Calculated properties

evGW0@PBEsol run on calcium metagermanate perovskite in Pnma, No. 62, (100) biaxial strain, ε = -1.5% finished: calculated minimum direct band gap = 4.788 eV
r²SCAN+rVV10 run on Al2GaMg2 in P2/m, No. 10 finished: density of states N(E) averaged over approximately E_F ± 0.2 eV = 0.364 states/eV per atom
B3LYP run on Ca4AsSeSCl in I-4m2, +0.5% uniaxial strain along [100] finished: calculated energy band gap = 2.7 eV
r2SCAN run on ZrSrAs2O8 in C2/m, No. 12, at 4 GPa finished: calculated energy band gap = 4.3 eV